First-principles data

At the transition-state theory on ωB97M-V//r2SCAN+rVV10 (no better than guessing on published processes) level, the initial uptake of Si2Cl6 with no inhibitor on Si(100)-(2×1), with one H on each dimer atom versus methylated amorphous SiO2 (a model of SiOCH), with 2.8 Si-CH3 and 1.4 OH per nm² (10 Pa precursor partial pressure) (remark: r2SCAN+rVV10 missed its lab check on sticking probabilities; first steps on ideal surfaces, not a film's selectivity; one patch of a glass that a learned potential made; the limits are for a further step that takes 1 s or no time; the slab may have a lower form; this approach missed its lab check on selectivity) shows a lower-limit uptake-rate ratio of hydrogen-passivated silicon to SiOCH at 250 °C (log10 scale) of -9.9, a lower-limit uptake-rate ratio of hydrogen-passivated silicon to SiOCH at 400 °C (log10 scale) of -7.4, a lower-limit uptake-rate ratio of hydrogen-passivated silicon to SiOCH at 550 °C (log10 scale) of -5.8, a log10 uptake rate ratio (H-terminated Si/SiOCH, 250 °C, upper bound) of -6.5, a log10 uptake rate ratio (H-terminated Si/SiOCH, 400 °C, upper bound) of -4.8 and a log10 uptake rate ratio (H-terminated Si/SiOCH, 550 °C, upper bound) of -3.7.